When the Ga_Al defect (12-fold site) in HfFe4Al8 (I4/mmm) (1/32 substitution) is calculated with PBEsol+DMFT, the highest long-lived on-site d-electron moment in the paramagnetic (PM) phase is 0.899 μ_B and the highest instantaneous on-site magnetic moment of the d electrons is 1.863 μ_B.

When Zr2CoNiSb2 (I-42d) is calculated with MACE-MPA-0 (machine-learned potential), the stiffness matrix element C44 is 82.38 GPa, the Poisson's ratio (Voigt–Reuss–Hill average) is 0.271, the aggregate compressional wave velocity V_P is 5.973 km s⁻¹, the v_t (polycrystal) is 3.349 km s⁻¹ and the Debye temperature from elastic constants is 417.6 K.

We ran WC on the Cl_O defect (next to 3 Lu) in Y2LuScO6 (P-6m2) (1/18 substitution) (remark: doubtful: it includes the strain energy of another functional's geometry) and found that its ΔE_sub is 5.68 eV.

We ran r²SCAN on a (11-20) slab of Li2BaSrBi2 (P-3m1) (slab thickness = 4.9 Å) and found that its CBM depth below vacuum is 2.37 eV.

When a (0001) slab of Ti3AsSe3 (P6_3/m) (slab thickness = 3.5 Å) is calculated with PET-OMat-S (machine-learned potential), the γ_surf is 0.50 J/m2.

We ran r²SCAN on Ti2NiAs (P2_1/m) and found that its near-Fermi-level density of states (DOS, window half-width ≈ 0.2 eV) is 0.726 states/eV per atom.

When NbCuAl (I4mm) is calculated with HSE (remark: doubtful: it includes the strain energy of another functional's geometry), the formation energy per atom is -0.26 eV atom⁻¹.

When MgNi6Ge6 (P6/mmm) is calculated with HISS, the near-Fermi-level density of states (DOS, window half-width ≈ 0.4 eV) is 0.309 states/eV per atom.

We ran HSEsol on S substituting for O in K2H2MnOF5 (P21/m) (1 in 4) (remark: not the ground state) and found that its calculated largest E_g near the Fermi energy is 3.181 eV, its calculated ε(lowest unoccupied) − ε(highest occupied) is 3.181 eV, its net spin magnetisation per cell is 16 μ_B and its maximum spin magnetic moment on a single atom is 3.443 μ_B.

We ran GGA-PBEsol on MgYHgTl (F-43m) and found that its volume per atom is 23.3 A^3/atom.

When the (11-20) surface of KZnP (P63/mmc) (4.0 Å film) is calculated with HSE, the γ_surf is 0.46 J/m2.

When Ga4Se3S (C2/m) is calculated with r2SCAN0, the calculated largest E_g near the Fermi energy is 2.899 eV and the calculated ε(lowest unoccupied) − ε(highest occupied) is 2.899 eV.